Crystal & Space group & System & Functional & Remark & Result \\
\hline
F/Si(111) at a coverage of one F on every top-layer Si atom & - & etch step (*Si)3SiF + H2O(g) → (*Si)3Si(OH) + HF(g) (H2O replacing F), supercell cross-section 1.15 nm² & r²SCAN+rVV10 & its k-points omit Γ, so the gap may be too wide & slab valence band maximum (VBM) including surface states, relative to vacuum, before reaction -6.83 eV; lowest unoccupied level of the slab relative to the vacuum level before reaction -5.53 eV; top of the slab's occupied states relative to vacuum at the end of the step, with any evolved gas removed -6.49 eV \\
NbRh & P2/m & r2SCAN structure, axes b < a < c & DFT-HSE06 & the lattice has imaginary phonons at 295 K in one or more functionals & constant-mean-free-path ρλ (harmonic mean over the three principal axes) 8.05 ×10⁻¹⁶ Ω m² \\
Si dangling bond backed by three Si atoms near the interface of SiO$_{2}$ on Si$_{0.75}$Ge$_{0.25}$(001) under strain to Si & - & 0.8 Å into the Si0.75Ge0.25 from interface 2, total charge 0, reaction: Si• + H2 → Si-H + H & DFT-r2SCAN & one path at one site in one model; the released atom ends up bonded, not free; an end point may not be fully relaxed; the same calculation in HSE06 missed its lab check & E$_{IS}$ relative to neutral DB + H$_{2}$(g) 0.25 eV; apparent activation energy relative to the separated neutral dangling bond and gas-phase H$_{2}$ 1.33 eV; total-energy change from separated reactants to separated products 1.29 eV \\
the reaction HCO* → CO* + H* on Si-terminated PtSi(011) (axes b < a < c) & - & - & r²SCAN+rVV10//rev-vdW-DF2 & not checked against measurements & energy change of the surface reaction, each species adsorbed on its own -0.04 eV \\